First-principles data

Formula, Space group, System, Theory, Remark, Result
NbCo2Cu, Fm-3m, -, LAK, "doubtful: a missing or small moment may come from starting with too little spin, or none", N(E) within ~0.2 eV of EF 0.333 states/eV per atom; Fermi velocity averaged over the Fermi surface 2.934 10⁵ m/s
tetragonal IrLaYSr2, "P4/mmm, tetragonal", -, revTPSS, -, N(E) within ~0.2 eV of EF 1.017 states/eV per atom
tetragonal Zn3Co, "I4/mmm, tetragonal", in the unit cell of CoPt3, optB86b-vdW, -, N(E) within ~0.2 eV of EF 0.803 states/eV per atom; Fermi velocity averaged over the Fermi surface 3.190 10⁵ m/s; spin polarisation near the Fermi level -46.07 %; maximum local spin moment 0.844 Bohr magnetons
orthorhombic Au2BaP4, "Immm, orthorhombic", in the unit cell of BaNi2P4, DFT-HSE06, -, N(E) within ~0.2 eV of EF 0.247 states/eV per atom
tetragonal ZnCoRhTa, "I-4m2, tetragonal", -, DFT-PBEsol, -, N(E) within ~0.2 eV of EF 0.368 states/eV per atom; Fermi velocity averaged over the Fermi surface 5.217 10⁵ m/s; arithmetic mean of the Voigt and Reuss shear moduli 86.98 GPa; Hill Young's modulus EH 232.2 GPa; elastic constant C11 293.8 GPa; elastic constant C12 190.8 GPa
ErPdCu4, F-43m, -, DFT-PBEsol, -, N(E) within ~0.2 eV of EF 1.724 states/eV per atom; spin polarisation near the Fermi level -72.77 %; maximum local spin moment 2.584 Bohr magnetons
SrIrGe2, R-3m, -, vdW-DF3-opt1, -, N(E) within ~0.2 eV of EF 0.573 states/eV per atom; Fermi velocity averaged over the Fermi surface 4.243 10⁵ m/s
trigonal Sn2SSeTe2, "P3m1, trigonal", "(0001) plane strained biaxially by +2%, remaining dimensions unchanged", r2SCAN+rVV10, -, N(E) within ~0.2 eV of EF 0.180 states/eV per atom; energy relative to the unstrained structure 7.868 meV per atom; mean in-plane stress σ∥ (positive = tensile) 2.241 GPa
orthorhombic Al3Cu2Pt, "Cmmm, orthorhombic", -, SCAN+rVV10, -, N(E) within ~0.2 eV of EF 0.261 states/eV per atom
trigonal RhIrSrSe6, "P312, trigonal", -, HISS, -, N(E) within ~0.2 eV of EF 0.312 states/eV per atom
TaRh, P4/mmm, -, DFT-PBEsol, -, N(E) within ~0.2 eV of EF 0.737 states/eV per atom; Fermi velocity averaged over the Fermi surface 6.317 10⁵ m/s; arithmetic mean of the Voigt and Reuss shear moduli 93.75 GPa; Hill Young's modulus EH 251.2 GPa; elastic constant C11 430.1 GPa; elastic constant C12 147.3 GPa
cubic ordered LaIn0.5Ga0.5, "Fm-3m, cubic", -, DFT (LDA), -, N(E) within ~0.2 eV of EF 0.657 states/eV per atom; Fermi velocity averaged over the Fermi surface 3.267 10⁵ m/s
cubic GaCuPdIr, "F-43m, cubic", (001)-plane biaxial strain: +1%, HSEsol+SOC, -, N(E) within ~0.2 eV of EF 0.245 states/eV per atom; Fermi velocity averaged over the Fermi surface 7.359 10⁵ m/s; energy relative to the unstrained structure 1.774 meV per atom; mean in-plane stress σ∥ (positive = tensile) 2.247 GPa
rhombohedral Ba2SiAl, "R3m, rhombohedral", in the unit cell of Ba2GaAl, HISS, -, N(E) within ~0.2 eV of EF 0.635 states/eV per atom; Fermi velocity averaged over the Fermi surface 3.763 10⁵ m/s
hexagonal Ti4GePN2, "P-6m2, hexagonal", -, r2SCAN-L, -, N(E) within ~0.2 eV of EF 0.467 states/eV per atom
tetragonal SnGe4C, "I-4m2, tetragonal", P = 3 GPa, DFT-HSE06, -, N(E) within ~0.2 eV of EF 0.073 states/eV per atom